Simulation summary

Within r²SCAN, Ti6C4Sb (Cmcm) is found to have a mean Bader basin volume (Ti) of 9.4 Å³, a mean Bader basin volume (C) of 13.6 Å³ and a mean Bader basin volume (Sb) of 26.9 Å³.
TlAg$_2$TaS$_4$ (Ama2) was studied in r2SCAN+rVV10, where its mean Bader basin volume (Tl) equals 35.0 Å³, its mean Bader basin volume (Ag) equals 21.8 Å³, its mean Bader basin volume (Ta) equals 13.6 Å³ and its mean Bader basin volume (S) equals 30.1 Å³.
V$_3$Rh (Cmcm) was studied in r²SCAN, where its mean Bader basin volume (V) equals 11.2 Å³ and its mean Bader basin volume (Rh) equals 19.1 Å³.
Within r²SCAN, La5PtZn4 (P4/mmm) is found to have a mean Bader basin volume (La) of 24.7 Å³, a mean Bader basin volume (Pt) of 29.8 Å³ and a mean Bader basin volume (Zn) of 26.9 Å³.
ZnSnTeO6 (P-31c) was studied in r²SCAN, where its mean Bader basin volume (Zn) equals 8.3 Å³, its mean Bader basin volume (Sn) equals 10.2 Å³, its mean Bader basin volume (Te) equals 8.3 Å³ and its mean Bader basin volume (O) equals 12.3 Å³.
Within r2SCAN+U+rVV10, HgVCl$_3$ (P$\bar{1}$) is found to have a mean Bader basin volume (Hg) of 34.8 Å³, a mean Bader basin volume (V) of 9.6 Å³ and a mean Bader basin volume (Cl) of 27.1 Å³.
LiLu2Ir (Fm-3m) was studied in r²SCAN, where its mean Bader basin volume (Li) equals 3.5 Å³, its mean Bader basin volume (Lu) equals 17.1 Å³ and its mean Bader basin volume (Ir) equals 39.6 Å³.
Within r²SCAN, V$_6$RhAu (Pm$\bar{3}$) is found to have a mean Bader basin volume (V) of 11.3 Å³, a mean Bader basin volume (Rh) of 20.9 Å³ and a mean Bader basin volume (Au) of 22.2 Å³.
CuPdCl$_4$ (C2/m) was studied in r2SCAN+U+rVV10, where its mean Bader basin volume (Cu) equals 13.6 Å³, its mean Bader basin volume (Pd) equals 19.3 Å³ and its mean Bader basin volume (Cl) equals 27.6 Å³.
SrAg2MnBr8 (P2/m) was studied in r2SCAN+U+rVV10, where its mean Bader basin volume (Ag) equals 18.9 Å³, its mean Bader basin volume (Sr) equals 18.9 Å³, its mean Bader basin volume (Mn) equals 11.5 Å³ and its mean Bader basin volume (Br) equals 34.6 Å³.
Within r²SCAN, RhPaTiO$_6$ (P4$_2$nm) is found to have a mean Bader basin volume (Rh) of 12.0 Å³, a mean Bader basin volume (Pa) of 15.5 Å³, a mean Bader basin volume (Ti) of 7.0 Å³ and a mean Bader basin volume (O) of 12.4 Å³.
Within r²SCAN, Ca$_2$ZrPt$_3$Si$_4$ (P$\bar{4}$m2) is found to have a mean Bader basin volume (Ca) of 13.2 Å³, a mean Bader basin volume (Zr) of 14.6 Å³, a mean Bader basin volume (Pt) of 26.6 Å³ and a mean Bader basin volume (Si) of 16.0 Å³.
LiUO2(AsO4)·4H2O (P4/n) was studied in r2SCAN+rVV10, where its mean Bader basin volume (Li) equals 3.1 Å³, its mean Bader basin volume (U) equals 15.1 Å³, its mean Bader basin volume (H) equals 1.8 Å³, its mean Bader basin volume (As) equals 7.8 Å³ and its mean Bader basin volume (O) equals 18.1 Å³.
MgZr$_2$Pt (P4mm) was studied in r²SCAN, where its mean Bader basin volume (Mg) equals 7.7 Å³, its mean Bader basin volume (Zr) equals 21.6 Å³ and its mean Bader basin volume (Pt) equals 29.8 Å³.
Ba$_3$Lu$_2$IrO$_9$ (P$\bar{3}$m1) was studied in r²SCAN, where its mean Bader basin volume (Ba) equals 22.8 Å³, its mean Bader basin volume (Lu) equals 11.3 Å³, its mean Bader basin volume (Ir) equals 10.4 Å³ and its mean Bader basin volume (O) equals 13.5 Å³.
V$_4$Ru$_3$Ir (Pmmm) was studied in r²SCAN, where its mean Bader basin volume (V) equals 9.2 Å³, its mean Bader basin volume (Ru) equals 17.5 Å³ and its mean Bader basin volume (Ir) equals 19.5 Å³.